| formula | symmetry | case | theory | remark | log₁₀(N_vac/N_host) for a trapped F fraction of 0.5 at T = 100 °C | log₁₀(N_vac/N_host) for a trapped F fraction of 0.5 at T = 400 °C | log₁₀(N_vac/N_host) for a trapped F fraction of 0.5 at T = 800 °C |
|---|---|---|---|---|---|---|---|
| Ta₂AlC | P6₃/mmc, no. 194 | F trapped at a vacancy of Ta | r2SCAN+rVV10 on rescaled r2SCAN geometries | not checked against measurements | -12.4 | -7.0 | -4.6 |
| W₂C | P-31m, no. 162 | F trapped at a vacancy of W | r²SCAN | not checked against measurements | -26.3 | -14.6 | -9.2 |
| PtAl₂ | Fm-3m, no. 225 | F trapped at a vacancy of Al | PBEsol on rescaled r2SCAN geometries | not checked against measurements; the lowest interstitial has a host atom off its site, which may take a high barrier to reach; in the undisturbed crystal it would dissolve less, bind to vacancies more strongly and perhaps move faster | -6.1 | -3.5 | -2.2 |